| Compound | Space group | Method | Result |
|---|---|---|---|
| KEu(NH2)4 | C2/c, monoclinic | r²SCAN | electron effective mass along a direction 14° from [001] 5.1 m0; effective mass of conduction electrons along a direction inclined 14° to the reciprocal lattice vector a* 22 m0 |
| CsTl2Zn2Cl7 | R32 | r2SCAN+rVV10 | electron effective mass in the ab plane 0.60 m0 |
| BGSe | Pmn21, orthorhombic | r2SCAN+rVV10 | effective mass of electrons along the crystallographic a axis 0.18 m0; c-axis electron effective mass 1.2 m0; electron mass parallel to the b-axis 2.9 m0 |
| C13H18Cl2FeN4O | P1, triclinic | r2SCAN+rVV10 | electron effective mass m_e* at 15° to [101] 19 m0; conduction-band effective mass 16° off the ac-plane normal 48 m0 |
| LiBa2TcN4 | P21/m, monoclinic | r²SCAN | c-axis electron effective mass 0.51 m0; electron mass parallel to the b-axis 0.69 m0; electron effective mass m* parallel to the reciprocal axis a* 2.5 m0 |
| Fe3Pa(BO3)4 | P1, triclinic | r2SCAN+U | electron effective mass m_e* (20° off the b-axis) 39 m0 |
| PaCl4 | I41/amd | r2SCAN+rVV10 | electron effective mass in the ab plane 11 m0; c-axis electron effective mass 31 m0 |
| CeHO | R-3m, rhombohedral | r²SCAN | electron effective mass in the ab plane 4.5 m0; c-axis electron effective mass 3.7 m0 |
| Ba3Cr2ZrO9 | C2, monoclinic | r2SCAN+U | electron mass parallel to the b-axis 10 m0; effective mass of electrons along the crystallographic a axis 22 m0 |
| Sn2Cl3F | C2/m | r2SCAN+rVV10 | electron effective mass m_e* at 8° from a 0.47 m0; electron mass parallel to the b-axis 0.59 m0; electron mass 8° off the ab-plane normal 1.9 m0 |
| Li2PbSnCl6 | R3, rhombohedral | r2SCAN+rVV10 | electron effective mass in the ab plane 1.5 m0; c-axis electron effective mass 0.97 m0 |
| Tl3Pu2TiS6 | C2/m, monoclinic | r²SCAN | electron effective mass m_e* at 8° to [10−1] 3.8 m0; electron mass parallel to the b-axis 8.1 m0; effective electron mass m*_e (∥ [101]) 8.6 m0 |
| CsK2UF6 | R3, rhombohedral | r2SCAN+U | electron effective mass in the ab plane 0.63 m0; c-axis electron effective mass 0.57 m0 |
| Zn5SeS4 | P3m1, trigonal | r²SCAN | electron effective mass in the ab plane 0.20 m0; c-axis electron effective mass 0.18 m0 |
| C15H11ClN4 | P-1, triclinic | r2SCAN+rVV10 | conduction-band effective mass 19° off the ac-plane normal 3.8 m0; electron effective mass m_e* at 6° to [111] 5.9 m0; effective mass of conduction electrons along a direction inclined 20° to the reciprocal lattice vector a* 22 m0 |
| Na2SrThCl8 | P2/m, monoclinic | r2SCAN+rVV10 | electron effective mass m_e* at 9° from a 37 m0 |
| NASICON-type RbSn2(PO4)3 | - | r²SCAN | electron effective mass in the ab plane 0.55 m0; c-axis electron effective mass 0.50 m0 |
| RbBaMnS4 | P21/m, monoclinic | r2SCAN+rVV10 | electron effective mass m_e* at 19° from a 0.74 m0; electron mass parallel to the b-axis 0.91 m0; electron mass 19° off the ab-plane normal 2.4 m0 |
| PbPdTeO6 | P-31c, trigonal | r²SCAN | electron effective mass in the ab plane 1.9 m0; c-axis electron effective mass 3.2 m0 |
| FrWCl6 | C2/c | r2SCAN+U+rVV10 | effective mass of electrons along the crystallographic a axis 3.0 m0; electron mass parallel to the b-axis 4.6 m0 |
| BaPr2ZnO5 | I4/mcm, tetragonal | r²SCAN | electron effective mass in the ab plane 0.59 m0; c-axis electron effective mass 1.8 m0 |
| NaCd2AlO4 | I-42m | r²SCAN | electron effective mass in the ab plane 0.31 m0; c-axis electron effective mass 0.30 m0 |
| Cs5PuO6 | C2/m, monoclinic | r²SCAN | electron mass parallel to the b-axis 20 m0; effective mass of conduction electrons along a direction inclined 15° to the reciprocal lattice vector a* 21 m0; electron effective mass along a direction 15° from [001] 31 m0 |
| CaCo2F6 | P-31m, trigonal | r2SCAN+U | c-axis electron effective mass 41 m0 |
| CaGe3Se4 | Pm, monoclinic | r²SCAN | electron effective mass m_e* at 6° from a 0.35 m0; electron mass parallel to the b-axis 0.37 m0; electron mass 6° off the ab-plane normal 2.4 m0 |
| Ag2CdSiTeSe3 | Cm, monoclinic | r2SCAN+rVV10 | electron mass parallel to the b-axis 0.12 m0; electron effective mass m_e* at 5° from a 0.13 m0; electron mass 5° off the ab-plane normal 0.14 m0 |
| KAcPdO3 | C2/m | r²SCAN | electron mass parallel to the b-axis 0.17 m0; effective mass of electrons along the crystallographic a axis 1.9 m0 |
| TlCuNpTe3 | Cmcm, orthorhombic | r2SCAN+rVV10 | effective mass of electrons along the crystallographic a axis 2.0 m0; electron mass parallel to the b-axis 3.0 m0; c-axis electron effective mass 5.5 m0 |
| lithium aluminum bromide | P-42c, tetragonal | r2SCAN+rVV10 | electron effective mass in the ab plane 0.42 m0; c-axis electron effective mass 0.43 m0 |
| NaZnHP2O7 | P-1, triclinic | r²SCAN | electron effective mass m_e* at 24° to [11−1] 0.46 m0; electron effective mass m_e* at 25° to [1−11] 0.48 m0; electron effective mass m_e* at 14° to [1−1−1] 0.54 m0 |
| Sr8P5F | I-4, tetragonal | r2SCAN+rVV10 | electron effective mass in the ab plane 0.65 m0; c-axis electron effective mass 0.23 m0 |
| Cs2NaLiTe2 | P-4m2, tetragonal | r2SCAN+rVV10 | electron effective mass in the ab plane 0.43 m0; c-axis electron effective mass 1.9 m0 |